With SCAN, we obtain for PdNi3 (Fm-3m) a DOS within ~0.2 eV of EF of 0.926 states/eV per atom, a mean Fermi velocity ⟨vF⟩ of 3.899 10⁵ m/s, a spin polarization near EF of -69.76 % and a maximum atom-resolved spin moment of 0.787 μB.
With GFN1-xTB (tight binding), we obtain for monoclinic W2Mo2S7Se (Pm) (-0.5% (001) biaxial strain) a directionally averaged hole effective mass (harmonic mean) of 0.825 m0, a total energy per atom referenced to zero strain of 0.565 meV atom⁻¹ and a mean in-plane normal stress in the tension-positive convention of -1.054 GPa.
Calculations on tetragonal PbRu2NbO6 (P4/mmm) with DFT (PBEsol) yield a heat of formation of -0.90 eV atom⁻¹.
Calculations on hexagonal CsNiCl3 (cesium nickel chloride) (P63/mmc) (uniaxial strain ε = +2.4% along [0001]) with vdW-DF-cx yield a net spin moment of 0.40 μ_B/atom.
With DFT (PBEsol), we obtain for B2 MgY (Pm-3m) a DOS within ~0.2 eV of EF of 1.238 states/eV per atom, a mean Fermi velocity ⟨vF⟩ of 2.919 10⁵ m/s, a free-carrier plasma energy averaged over all directions of 3.763 eV and a product of resistivity and electron mean free path, averaged over directions of 11.40 10⁻¹⁶ Ω m².
With DFT (PBE), we obtain for monoclinic Sr2HfZrN4 (C2/m) ([100] axis strained by +4.5%, remaining dimensions unchanged) a calculated VBM–CBM gap of 0.21 eV.
Calculations on trigonal Sc5InN6 (P-3m1) with MACE-MPA-0 (machine-learned potential) yield a heat of formation of -1.58 eV atom⁻¹.
Calculations on monoclinic LiInV2O7 (C2) with PBE+U yield a net spin moment of 0.00 μ_B/atom.
With DFT (r2SCAN), we obtain for trigonal CaAl2Si2 (P-3m1) (biaxially strained by +3% in the (0001) plane, cell otherwise fixed) a lowest optical phonon frequency at Γ (imaginary shown as negative) of 113.7 cm^-1.
Calculations on GeBi2Sb2Te7 (P3m1) with DFT (r2SCAN) (remark: doubtful: it includes the strain energy of another functional's geometry) yield a heat of formation of -0.16 eV atom⁻¹.
With DFT (PBE), we obtain for monoclinic MnFeB2 (P21/m) (+1% (001) biaxial strain) a calculated VBM–CBM gap of 0.00 eV.
Calculations on orthorhombic PbCdTe2 (Pmn21) with rev-vdW-DF2 yield a mean atomic volume of 34.0 A^3/atom.
With DFT-LDA, we obtain for Zn2STe (P3m1) a calculated minimum direct band gap of 0.167 eV.
Calculations on Mg14AlSb (P-6m2) (-3.6% biaxial strain in the (10-10) plane) with DFT-LDA yield a DOS within ~0.4 eV of EF of 0.377 states/eV per atom.
With DFT-LDA, we obtain for tetragonal SnSi2Ge3 (I-4m2) (+3% (001) biaxial strain) a lowest optical phonon frequency at Γ (imaginary shown as negative) of 68.22 cm^-1.
With MACE-MPA-0 (machine-learned potential), we obtain for L21 ZrCo2Sn an incompressibility of 154 GPa.